With r2SCAN, we obtain for a (100) thin film of Al2CaSe4 (about 7 Å thick (on the ordered crystal's own axes)) an ionization potential of 6.52 eV.
With HSE06, we obtain for the (0 0 1) face of LiPoO2Br in No. 11 (21.5 Å film) an ionization potential of 6.52 eV.
Calculations on the (110) surface of BaGeP2 in I-42d (15.2 Å film) with r2SCAN yield an ionization potential of 3.97 eV.
With r2SCAN, we obtain for the (100) surface of MgCd2SSe2 in Imm2 (12.6 Å film) an ionization potential of 6.25 eV.
Calculations on the (0 1 0) face of RbCl2F in No. 8 (11.5 Å film) with HISS yield an ionization potential of 7.75 eV.
With MVS, we obtain for an atomically thin sheet of MoWS4 in No. 8 (1 layer) an ionization potential of 6.15 eV.
With SOGGA, we obtain for the (0 1 0) face of Ag2CaBa2S4 in No. 12 (8.1 Å film) an ionization potential of 3.93 eV.
Calculations on the (010) surface of InAl2P2Sb in Imm2 (12.4 Å film) with r2SCAN+D3(BJ)-ATM yield an ionization potential of 4.60 eV.
With TM, we obtain for the (100) surface of Fr2NbSeBr5 in I4mm (15.1 Å film) an ionization potential of 6.06 eV.
Calculations on a (010) thin film of copper indium disulfide (CuInS2) (about 8 Å thick (on the ordered crystal's own axes), with Te for the outermost S) with MGGAC yield an ionization potential of 5.53 eV.
With HSE06, we obtain for the (001) surface of CdSnGe2O6 in C2/c (7.9 Å film) an ionization potential of 5.82 eV.
Calculations on an atomically thin sheet of VMg2I6 in No. 162 (1 layer) with r2SCAN yield an ionization potential of 5.47 eV.
Experimentally, AgCl (Fm-3m) has an ionisation energy of 6 eV (photoemission threshold). Calculations on the (11-20) surface of AgCl in R3m (4.2 Å film) with r2SCAN yield an ionization potential of 6.34 eV.
With PBEsol, we obtain for the (10-10) surface of K2HfH6 in P-62m (5.4 Å film) an ionization potential of 3.80 eV.
Calculations on an atomically thin sheet of MgCaP2Se6 in No. 146 (2 layers) with HSE06+D3 yield an ionization potential of 6.87 eV.
Calculations on the (0 1 0) face of double perovskite CoCa2TeO6 (11.2 Å film) with r2SCAN yield an ionization potential of 5.53 eV.
Calculations on the (0 0 1) face of GeSi3 in No. 59 (16.4 Å film, hydrogen-capped) with PBEsol yield an ionization potential of 4.71 eV.
Calculations on the (1 0 0) face of Hg4CdSe4Te in No. 119 (4.4 Å film) with vdW-DF-cx yield an ionization potential of 5.27 eV.
With PBEsol, we obtain for the (10-10) surface of RbTlI2 in R-3m (5.8 Å film) (remark: doubtful: a label or description may not fit the structure that was computed) an ionization potential of 5.32 eV.
With MS1, we obtain for the (11-20) face of IrCsS2 in No. 194 (9.4 Å film) an ionization potential of 2.78 eV.
With PBEsol, we obtain for the (10-10) face of GaAl2B3N6 in No. 157 (12.8 Å film) an ionization potential of 4.91 eV.
Calculations on the (1 0 0) face of ZnLiKTe2 in No. 12 (6.0 Å film) with HSE12 yield an ionization potential of 4.37 eV.
Calculations on a (11-20) thin film of CoCuK2H6 (about 11 Å thick (on the ordered crystal's own axes), with F for the outermost H) with LDA yield an ionization potential of 4.48 eV.
With r2SCAN, we obtain for the (10-10) face of cesium dibromoiodate(I) (CsIBr2) in No. 166 (11.1 Å film) an ionization potential of 6.11 eV.